Computed values

PBEsol + transition-state theory with r2SCAN vibrations gives tetragonal TiAl$_3$ (I4/mmm, No. 139) (off-stoichiometric, +0.2 at.% Ti, Strukturbericht D0_22) (remark: the same calculation in r2SCAN missed its lab check on diffusion in compounds) an activation energy for net-transport (non-tracer) diffusion of Ti in the basal plane at 300 °C of 3.06 eV, a log10[D_Ti (cm² s⁻¹)] for net mass transport, not tracer diffusion, at 100 °C, ⊥ c of -44.5, a log10[D_Ti (cm² s⁻¹)] for net mass transport, not tracer diffusion, at 300 °C, ⊥ c of -30.1 and a log10[D_Ti (cm² s⁻¹)] for net mass transport, not tracer diffusion, at 400 °C, ⊥ c of -26.1.